Simulation summary

[LDA] K3LiO2 (Pn-3m), pressure: 16 GPa: calculated lowest direct band-gap energy E_dir = 2.198 eV
[PBE0] HfGe3O8 (P-42m): calculated lowest direct band-gap energy E_dir = 4.415 eV
[LDA] Ga3AlAs4 (P3m1): calculated lowest direct band-gap energy E_dir = 0.622 eV [measured: Ga0.75Al0.25As (alloy, F-43m): band gap 1.81 eV (film, 300 K, direct, reflectivity)]
[HSE06@PBE] Sb2SSeI2, two-dimensional structure: calculated lowest direct band-gap energy E_dir = 2.411 eV
[HSE06@PBE] SnGeSi2O8 (P2/m), +1.2% equibiaxial strain in (001): calculated lowest direct band-gap energy E_dir = 3.842 eV
[GGA-PBEsol] HgZnSSe (R3m), uniaxial [0001] strain of -1%: calculated lowest direct band-gap energy E_dir = 0.193 eV
[GW (G0W0 from PBE)] Al3PAsSb (P3m1), uniaxial [11-20] strain of +1%: calculated lowest direct band-gap energy E_dir = 1.079 eV
[WC] Sr2NCl (strontium nitride chloride) (R-3m): calculated lowest direct band-gap energy E_dir = 1.888 eV